Calculated properties

r²SCAN gives ZnCd₂Se₃ (P3m1) (-1% [0001] uniaxial strain) a lowest optical phonon at the zone centre (negative if imaginary) of 22.70 cm⁻¹.
r²SCAN predicts that InGaZnO₄ (R3m) has a lowest optical phonon at the zone centre (negative if imaginary) of 90.06 cm⁻¹, a mean lattice thermal conductivity at 300 K of 22.41 W/(m K), a lattice thermal conductivity across the c axis at 300 K of 25.00 W/(m K), a lattice thermal conductivity along the c axis at 300 K of 17.23 W/(m K) and a mean lattice thermal conductivity at 300 K with a single isotope of each element of 22.89 W/(m K).
MACE-MPA-0 (machine-learned potential) predicts that IrNiSi (P42/mmc) has a lowest optical phonon at the zone centre (negative if imaginary) of 108.7 cm⁻¹.
PBEsol gives Be5Se2Te3 (I-4m2) (at 12 GPa) a lowest optical phonon at the zone centre (negative if imaginary) of 68.57 cm⁻¹, a mean lattice thermal conductivity at 300 K of 50.02 W/(m K), a lattice thermal conductivity across the c axis at 300 K of 58.02 W/(m K) and a mean lattice thermal conductivity at 300 K with a single isotope of each element of 65.12 W/(m K).
r²SCAN gives Ga₃Al₂Bi₃Sb₂ (C2) (+2.4% (001) biaxial strain) a lowest optical phonon at the zone centre (negative if imaginary) of 55.20 cm⁻¹.
r²SCAN gives ordered Hg₀.₂₅Mg₀.₇₅S (R3m) a lowest optical phonon at the zone centre (negative if imaginary) of 30.31 cm⁻¹, a mean electronic relative permittivity of 4.660 and a long-wavelength refractive index (mean over directions) of 2.159.
rVV10 predicts that LaH₂I (R3̄m) (+3% shear, axes [112̄0] and [11̄00]) has a lowest optical phonon at the zone centre (negative if imaginary) of 35.92 cm⁻¹.
r²SCAN gives Si₇C (I4̄2m) a lowest optical phonon at the zone centre (negative if imaginary) of 184.1 cm⁻¹, a mean lattice thermal conductivity at 300 K of 96.97 W/(m K), a lattice thermal conductivity across the c axis at 300 K of 101.5 W/(m K), a lattice thermal conductivity along the c axis at 300 K of 88.00 W/(m K) and a mean lattice thermal conductivity at 300 K with a single isotope of each element of 102.4 W/(m K).